Simulation summary

r2SCAN gives the (010) surface of MoO3 [Pc] (ending in O over MoO) an outer atoms move out from slab middle (O) of 0.03 Å.
r2SCAN gives the (310) facet of orthorhombic InAl₂N₃ [Cmc2₁] (InAlN₂-terminated, with Al beneath) an outer atoms move out from slab middle (In) of -0.09 Å, an outer atoms move out from slab middle (Al) of -0.30 Å and an outer atoms move out from slab middle (N) of -0.04 Å.
r2SCAN predicts that the (101) facet of cotunnite-type calcium hydride (CaH-terminated, with H beneath) has an outer atoms move out from slab middle (H) of 0.23 Å and an outer atoms move out from slab middle (Ca) of -0.25 Å.
r2SCAN gives the (001) facet of tetragonal LaCuNb₂O₇Br [P4/mmm] (terminated by a half-occupied layer of CuBr, with O beneath) an outer atoms move out from slab middle (Cu) of -0.66 Å and an outer atoms move out from slab middle (Br) of 0.73 Å.
r2SCAN gives the (100) surface of Tb2Ni2Sn [P4/mbm] (ending in Tb over Ni) an outer atoms move out from slab middle (Tb) of -0.14 Å.
r2SCAN gives the (101̄0) facet of epsilon-titanium monoxide (O-terminated, with Ti beneath) an outer atoms move out from slab middle (O) of 0.10 Å.
r2SCAN predicts that the (100) surface of MgPt5P [P4/mmm] (ending in half a plane of MgPt2 over Pt3P) has an outer atoms move out from slab middle (Mg) of -0.20 Å and an outer atoms move out from slab middle (Pt) of -0.17 Å.
r2SCAN gives the (101) facet of tetragonal SrAu₄Cd₂ [I4/mmm] (terminated by a half-occupied layer of Sr, with Cd beneath) an outer atoms move out from slab middle (Sr) of -0.35 Å.